compound  symmetry  method  magnetic moment [μB per atom]
Na₃Mn₂Sb₃O₁₂  P1  r2SCAN+U  0.00